Simulation summary

Q: What does r2SCAN give for Cs₂CuF₆Li [P3̄m1, No. 164]?
A: The volume magnetization μ0M is 0.14 T.

Task: estimate the r2SCAN result for Ba₆CuPd [P3̄1c, No. 163].
Answer: volume magnetization μ0M 0.011 T and spin polarization P at the Fermi energy -4 %

Q: What does r2SCAN give for HfSc₇ [Fm3̄m, No. 225]?
A: The volume magnetization μ0M is 0.19 T and the spin polarization P at the Fermi energy is -9 %.

Q: What does r²SCAN+rVV10 give for AtSe₄V [C2/c, No. 15]?
A: The volume magnetization μ0M is 0.013 T and the spin polarization P at the Fermi energy is 54 %.

Task: estimate the r2SCAN result for Li₄O₆RhZr [C2, No. 5].
Answer: volume magnetization μ0M 0.10 T

Task: estimate the r²SCAN+U result for F₆InTiZn [C2/c, No. 15].
Answer: volume magnetization μ0M 0.078 T

Q: What does r²SCAN+U give for O₈PuTh₃ [R3̄m, No. 166]?
A: The volume magnetization μ0M is 0.27 T.

Q: What does r2SCAN give for In₂SnSr₈ [C2/m, No. 12]?
A: The volume magnetization μ0M is 0.050 T and the spin polarization P at the Fermi energy is 80 %.